First-principles data

ZrSn2S6 (C2/m) was studied in rev-vdW-DF2, where its m_h* (harmonic average over directions) equals 0.468 m₀.
Within DFT (PBEsol), beryllium fluoride (BeF2) (P6222, No. 180) (remark: doubtful) is found to have a m_h* (harmonic average over directions) of 4.813 m₀.
InAlPO5 (P1, No. 1) was studied in DFT (PBEsol) (remark: doubtful), where its m_h* (harmonic average over directions) equals 6.065 m₀.
ordered BaSi0.75Ge0.25O3 (P1, No. 1) was studied in vdW-DF-cx, where its m_h* (harmonic average over directions) equals 3.723 m₀.
A sheet of BiSbS3 (Cm) (1 layer) was studied in PBE+D3(BJ), where its m_h* (harmonic average over directions) equals 1.467 m₀.
A sheet of α-PtO2 (P-3m1) (2 layers) was studied in r2SCAN+D3(BJ) (remark: doubtful), where its m_h* (harmonic average over directions) equals 2.164 m₀.
Within DFT-LDA, Sb2STe2 (R3m, No. 160) is found to have a m_h* (harmonic average over directions) of 0.250 m₀.
Within DFT-LDA, ordered Sn0.5Si0.5O2 (C2221, No. 20) is found to have a m_h* (harmonic average over directions) of 3.863 m₀.